| compound | symmetry | method | enthalpy of mixing ΔH<sub>mix</sub> from the Pmn21 end members Mg<sub>2</sub>BiSbN<sub>4</sub> and Zn<sub>2</sub>BiSbN<sub>4</sub> [meV per atom] |
|---|---|---|---|
| Bi<sub>2</sub>ZnMg<sub>3</sub>Sb<sub>2</sub>N<sub>8</sub> | P1 | DFT-PBEsol | 1.554 |